DFT results

r2SCAN+U gives trigonal SrNiTeO6 (P312) an interstitial lithium storage capacity of 71 mAh/g.
r2SCANh predicts that triclinic ordered Hg0.4375Cd0.0625Zn0.5S (P1) has a net magnetic moment μ of 0.00 μB/atom.